Calculated properties

With HSE06-D3(BJ)//r²SCAN+rVV10, we obtain for bis(diethylamino)silane adsorbed on methylated a-SiO₂ (SiOCH model) with 2.8 Si-CH₃ and 1.4 OH per nm² (1.45 nm² cell) (remark: not checked against measurements; one patch of a glass that a learned potential made; the slab may have a lower form) a molecular adsorption energy, E(surface + molecule) − E(surface) − E(molecule) of -1.09 eV.
Calculations on bis(ethylcyclopentadienyl)ruthenium adsorbed on a full inhibitor layer of 2,2,6,6-tetramethyl-3,5-heptanedione (enol) (bound by Hthd → C11H19O2* + ½ H2; 1.9 per nm²), less one molecule per cell, on clean Ru(0001) (1.57 nm² cell) with rev-vdW-DF2//r²SCAN+rVV10 (remark: not checked against measurements; the inhibitors move aside, over an unknown barrier) yield a molecular adsorption energy, E(surface + molecule) − E(surface) − E(molecule) of -0.94 eV.